Calculated properties

formula	symmetry	functional	remark	result
orthorhombic Ba₂CaO₆Pd₃	No. 69	r²SCAN with HSE06 band edges	only lower bounds	p type limit above valence band -0.78 eV; n type limit below conduction band 1.30 eV
Cu2CdSnSe2S2	Fmm2	r²SCAN with HSE06 band edges	-	p type limit above valence band 0.12 eV; n type limit below conduction band 0.15 eV
tetragonal As₄BeGe₂Zn	No. 82	r²SCAN with HSE06 band edges	-	p type limit above valence band -0.32 eV; n type limit below conduction band 0.25 eV
rocksalt SSr	No. 225	r²SCAN+rVV10 with HSE06 band edges	-	p type limit above valence band -0.52 eV; n type limit below conduction band -1.52 eV
monoclinic PtSe₄Te	No. 12	r²SCAN+rVV10 with HSE06 band edges	-	p type limit above valence band -0.36 eV
AgCuO2	C2/m	r²SCAN with HSE06 band edges	-	p type limit above valence band -1.05 eV; n type limit below conduction band -0.69 eV
hexagonal O₉Si₃SnSr	No. 188	r²SCAN with HSE06 band edges	only lower bounds	p type limit above valence band 1.52 eV; n type limit below conduction band 0.63 eV
pyrite-type MgSe₂	-	r²SCAN with HSE06 band edges	-	p type limit above valence band -0.08 eV; n type limit below conduction band 0.83 eV
MgCd3Te4	P-43m	r²SCAN+rVV10 with HSE06 band edges	-	p type limit above valence band 0.01 eV; n type limit below conduction band -0.10 eV
cubic O₂Po	No. 225	r²SCAN with HSE06 band edges	-	p type limit above valence band 1.25 eV; n type limit below conduction band 0.56 eV
monoclinic Ba₂O₄Ti	-	r²SCAN with HSE06 band edges	only lower bounds	p type limit above valence band 1.13 eV; n type limit below conduction band 0.32 eV
Li2CdSiS4	Pmn21	r²SCAN with HSE06 band edges	-	p type limit above valence band 0.96 eV; n type limit below conduction band 1.06 eV
cubic Ca₆HfO₈	No. 225	r²SCAN with HSE06 band edges	-	p type limit above valence band 1.70 eV; n type limit below conduction band 0.25 eV
anti-Ruddlesden–Popper Bi₂Ca₄O	-	r²SCAN+rVV10 with HSE06 band edges	-	p type limit above valence band -0.75 eV; n type limit below conduction band -0.40 eV
MgHg3Se4	P-43m	r²SCAN+rVV10 with HSE06 band edges	-	p type limit above valence band 0.05 eV; n type limit below conduction band -0.62 eV
hexagonal BMg₃N₃	-	r²SCAN with HSE06 band edges	-	p type limit above valence band 0.42 eV; n type limit below conduction band -1.02 eV
monoclinic AsP₃Si₂Zn₂	No. 5	r²SCAN with HSE06 band edges	-	p type limit above valence band -0.08 eV; n type limit below conduction band 0.14 eV
high-pressure clinoenstatite (MgO₃Si)	-	r²SCAN with HSE06 band edges	only lower bounds	p type limit above valence band 0.87 eV; n type limit below conduction band 0.87 eV
Nb2NiRuSn2	I-42d	r²SCAN with HSE06 band edges	-	p type limit above valence band 0.39 eV; n type limit below conduction band -0.36 eV
cubic AgBa₂Sb	No. 225	r²SCAN+rVV10 with HSE06 band edges	-	p type limit above valence band 0.41 eV; n type limit below conduction band -0.12 eV
rhombohedral AsSbSe₂Te	No. 160	r²SCAN+rVV10 with HSE06 band edges	-	p type limit above valence band -0.23 eV; n type limit below conduction band 0.29 eV
orthorhombic Ag₃AsS₄	No. 31	r²SCAN with HSE06 band edges	-	p type limit above valence band 0.14 eV; n type limit below conduction band 0.32 eV
triclinic C₃H₄BN₂Cl₃	No. 2	r²SCAN+rVV10 with HSE06 band edges	-	p type limit above valence band 0.97 eV; n type limit below conduction band 1.99 eV
LiTa3O8	C2/c	r²SCAN with HSE06 band edges	-	p type limit above valence band 2.22 eV; n type limit below conduction band 0.08 eV